Computed values

DFT-PBEsol predicts that a (010) slab of Rb2HOBr (No. 11) (4.4 Å thin film) has a calculated bandgap of 3.23 eV.